r²SCAN predicts that the neutral point defect Yᵢ in Mg₃Y₃PdAuCu in P3 (27-site supercell) (remark: doubtful: a label or description may not fit the structure that was computed) has a density of states within about 0.4 eV of the Fermi level of 0.648 states/eV per atom.

HSE12s predicts that CaPt2GaSi in P4/nmm has a density of states within about 0.2 eV of the Fermi level of 0.453 states/eV per atom.

r²SCAN gives Al substituting for Cu (site 2 of 2) in Cu3SbS4 in Pmn21 (1 in 12) a substitution energy of -1.61 eV.

HSE gives Hf2Ta3Nb2C7 in I4mm an energy of formation of -0.82 eV per atom.

rVV10 predicts that a two-dimensional (2D) nanosheet of MoVSeTe₃ in C2/m (thickness 1 layer) has a mean distance to the nearest neighbour of 2.635 Å, a height between the outermost atoms of 3.680 Å, a lattice constant a of 3.529 Å and a lattice constant b of 6.163 Å.

HISS gives the neutral point defect V(Si) (4-fold site) in Ca₂Cu₄GaSi₃ in P4̄m2 (30-site supercell) a density of states within about 0.4 eV of the Fermi level of 0.335 states/eV per atom.

TM gives a (100)-oriented surface of trititanium aluminide in Pmmn (slab thickness = 9.2 Å) a work function of 4.49 eV.

SevenNet-l3i5 (machine-learned potential) gives La₂Ru₃Ni in R3̄m a bulk modulus of 126 GPa.